Computed values

diamond cubic Si (space group Fd-3m), (111) surface, 9.4 Å film, hydrogen-capped by LAK (remark: doubtful: it includes the strain energy of another functional's geometry) => surface energy relative to the bulk and H2 molecules 0.037 J/m²
zinc-blende SiGe (space group F-43m), (110) surface, 5.9 Å film, hydrogen-capped by LDA => surface energy relative to the bulk and H2 molecules 0.183 J/m²